Task: estimate the PET-OMAD-S+D3(BJ) (machine-learned potential) result for Sc3In3TiSe8 (R-3m) (remark: without LO-TO splitting).
Answer: highest optical phonon frequency at Γ 302 cm⁻¹

Q: What does PBEsol give for TaNbMo2P4 (Amm2)?
A: The D(E) averaged from about 0.2 eV below to about 0.2 eV above EF is 0.448 states/eV per atom, the G_VRH is 134.9 GPa, the modulus of elasticity (Hill average) is 336.2 GPa, the Voigt-Reuss-Hill Poisson ratio ν_VRH is 0.246, the polycrystalline longitudinal elastic wave velocity vl is 6.959 km/s and the vt (polycrystal) is 4.041 km/s.

Task: estimate the LDA result for Ca4Pt (Pm-3m) (remark: without LO-TO splitting).
Answer: highest optical phonon frequency at Γ 243 cm⁻¹

Task: estimate the HSE06 result for CrTa₅ (P3̄m1, trigonal).
Answer: min. optical phonon freq. at Γ (imag. as negative) 100.2 cm⁻¹